Simulation summary

Compound  Space group  Case  Method  Remark  Result  experiment
Zn4B6O12Se(211) surface  I-43m, #217  -  DFT-r2SCAN  -  surface energy γ 1.2 J m-2  -
TiOS  I4/m, #87  -  r2SCAN+rVV10  -  net magnetization 0.0 μ_B/atom  -
MgBe2Cl6  Pbcn, #60  -  DFT-HSE06  -  volume 22 Å³/atom  -
Be5O2N2  P6_3/mmc, #194  -  DFT-r2SCAN  -  calculated density 2.82 g/cm^3; signed distance to the hull of all other phases (positive above) 54 meV atom⁻¹; crystal binding energy relative to isolated atoms 5.75 eV per atom  -
CaPd2In  Fm-3m  -  DFT-r2SCAN  -  bandwidth of hyperbolic dispersion 0.00 eV; CIELAB chroma 17; perceptual lightness L* 80; a* 4; yellowness (b*) 17; smallest principal value of ħω_p 6.90 eV  -
MgAuSeI  Pmc2_1, #26  -  HSEsol  -  high-frequency dielectric constant 4.28; lowest zone-center optical phonon frequency 24 1/cm; highest zone-centre vibrational frequency including the LO shift 326 1/cm  -
DyMgPdAg  F-43m  -  DFT-r2SCAN  -  volume 20 Å³/atom  -
Na3Ag2AuS3  Cmcm, #63  -  DFT-r2SCAN  -  high-frequency dielectric constant 4.02; lowest zone-center optical phonon frequency 25 1/cm; highest zone-centre vibrational frequency including the LO shift 354 1/cm  -
Sm11Rh4Hg9  Cmmm, #65  -  DFT-r2SCAN  4f moments left out  net magnetization 0.0 μ_B/atom  -
LiC6  P6_3/mmc, #194  -  DFT-r2SCAN  -  phonon-limited resistivity at 300 K along the most conductive direction (r2SCAN) 2.76 uOhm cm  -
Ga2SnGe5  P-42m, #111  spin-orbit: if heavy  Eliashberg theory (on r2SCAN's linear response, with PBEsol's spin-orbit correction)  -  superconducting transition temperature from isotropic Eliashberg theory 1.9 K; Tc (anisotropic Eliashberg, r2SCAN, any SOC correction included) 1.9 K; electron-phonon coupling constant 0.63; logarithmic moment ω_log of the Eliashberg spectral function at the r2SCAN level, after any spin-orbit correction 10.9 meV; r2SCAN electronic specific heat coefficient γ, including any spin-orbit correction 12.69 mJ/(mol K²); clean-limit London penetration depth (r2SCAN, with any spin-orbit correction) 55 nm  -
CoAuO2  P6_3/mmc, #194  -  r2SCAN+U  -  formation energy per atom -0.9 eV per atom  -
Ba5Bi6O18  P321, #150  -  DFT-r2SCAN  -  bulk modulus B 115 GPa  -
KWN2  P4/nmm  -  DFT-r2SCAN  -  smallest principal value of ħω_p 0.38 eV; ratio of the second-largest to the largest principal plasma energy 1; flat-surface absorptance averaged over the solar spectrum 73 %; visible light transmission (VLT) at 10 nm film thickness 68 %; localized surface plasmon resonance quality factor −ε1/ε2 at 633 nm 0.00; reflectivity R(λ = 633 nm) 19 %  -
Ac2O2Te  I4/mmm  -  r2SCAN+rVV10  -  net magnetization 0.0 μ_B/atom  -
LiTaRe4  F-43m  -  DFT-r2SCAN  -  calculated density 16.06 g/cm^3; crystal binding energy relative to isolated atoms 6.53 eV per atom; density of states at the Fermi level 0.575 per eV per atom  -
Ti3Sn11O7  P21  -  DFT-r2SCAN  -  bulk modulus B 54 GPa  -
Y2InGa3O9  P6_3cm, #185  -  DFT-r2SCAN  -  net magnetization 0.0 μ_B/atom  -
CaFeF5  P21/c  -  r2SCAN+U  -  calculated density 3.19 g/cm^3; signed distance to the hull of all other phases (positive above) 15 meV atom⁻¹  density = 3.22 g/cm³
CaYRh4  F-43m, #216  spin-orbit: if heavy  anisotropic Eliashberg theory in r2SCAN  -  Tc (anisotropic Eliashberg, r2SCAN, any SOC correction included) 0.4 K  -
La2PdThO6  P4/mmm, #123  -  DFT-r2SCAN  -  shear modulus G 70 GPa; E-modulus 183 GPa  -
Cd3Se4  P-42_1m, #113  -  r2SCAN+rVV10  -  calculated density 5.84 g/cm^3; crystal binding energy relative to isolated atoms 2.67 eV per atom  -
KSbP2S6  P21  -  r2SCAN+rVV10  -  net magnetization 0.0 μ_B/atom  -
Cd2Ni3O8  C2/m  temperature: 300  Boltzmann equation in r2SCAN+U+rVV10  -  average lattice thermal conductivity at 300 K from the Boltzmann transport equation with r2SCAN+U 13.44 W m⁻¹ K⁻¹; κ_lat along the lowest-conductivity axis (T = 300 K, BTE, r²SCAN+U) 11.55 W m⁻¹ K⁻¹; κ_lat anisotropy ratio (max/min) at 300 K from BTE calculations using r2SCAN with a Hubbard U correction 1.36; mean relative phonon linewidth at 300 K (BTE, r2SCAN+U) 0.83 %; relative contribution of phonon coherences to the lattice thermal conductivity at 300 K (BTE, r2SCAN+U) 1.61 %  -
Zn6Ge5SiAs12  I-4, #82  -  HSE06, with r2SCAN's spin-orbit correction  -  calculated absorber energy bandgap (Eg) in the photodiode 0.89 eV  -
MgGaAl4  Cmcm  -  optB86b-vdW  -  calculated bandgap 0.0 eV  -
BiMgO3  R3, #146  -  r2SCANh  -  calculated bandgap 2.1 eV  -
NiPtO4  Cmmm, #65  -  r2SCAN+U  -  shear modulus G 74 GPa; E-modulus 195 GPa  -
Ca2TiNbO6  P2_1/c, #14  -  DFT-r2SCAN  -  √⟨v_F²⟩ 4.09 10⁵ m/s; plasma frequency along the a axis 3.07 eV; plasma frequency for light polarized along b 3.30 eV; plasma energy along the c direction 3.13 eV  -
Mg2Si5O12  P2/c, #13  -  DFT-r2SCAN  -  εs 6  -
PbSn3O8(110) surface  C222, #21  -  r2SCAN+rVV10  -  surface energy γ 1.3 J m-2  -
Ti4Nb4C5N3  R-3m, #166  -  DFT-r2SCAN  -  shear modulus G 203 GPa; E-modulus 496 GPa  -